Simulation summary

| crystal | case | method | remark | isotropic ¹¹B hyperfine coupling constant [MHz] | ¹¹B anisotropic hyperfine constant b (A∥ = a + 2b) [MHz] |
|---|---|---|---|---|---|
| hexagonal boron nitride | Be_B–Be_B pair, at the measured lattice, charge +1, spin 3/2, about C1 symmetry, nucleus: B with 3 N at 1.43 to 1.45 Å, 1.43 Å from the atom with the most spin | HSE06 | in a test radical the isotropic part was over 25% off the all-electron value | -8.81 | 1.38 |